[PBE] SrCaZr2O6 [#123]: mean electron effective mass = 0.52 electron masses
[vdW-DF2] GaBN2 [#25]: mean electron effective mass = 0.52 electron masses
[PBEsol] CdZnS2 [P63mc], -2% biaxial strain in the (10-10) plane: mean electron effective mass = 0.15 electron masses
[PBEsol] Bi4NO4Cl [#12]: mean electron effective mass = 0.30 electron masses